First-principles data

| crystal | case | theory | remark | result |
|---|---|---|---|---|
| model 2 of the amorphous SiO2/amorphous InGaZnO4 heterostructure | Zn atom (bonded to 5 O at 1.91 to 2.20 Å; 1.2 Å into the amorphous InGaZnO4 from the interface) in a stack | PBEsol ΔSCF on HSE06 geometries | atoms' shifts narrowly missed their lab check; one small model of the interface | Zn 2p XPS peak shift towards higher binding energy from the average position inside the amorphous InGaZnO4 -0.19 eV; initial-state contribution to the Zn 2p core-level shift relative to the mean line inside the amorphous InGaZnO4 -0.32 eV; Zn 2p binding-energy shift due to final-state effects (reference: average line inside the amorphous InGaZnO4 film) 0.13 eV |
| bare C54-TiSi2(001) | surface Ti atom (bonded to H and 8 Si; level with the adsorbate-free surface's top heavy atom) beside reacted HBr (split into Br (on Ti) and H (on Si and Ti)), coverage 0.64 per nm² | PBEsol ΔSCF on r2SCAN+rVV10 geometries | its lab check passed, but had no case like this; the thin slab distorts; the surface is metastable, as it has a lower form; other products may be lower | ΔEB(Ti 2p3/2) relative to the substrate line 0.47 eV |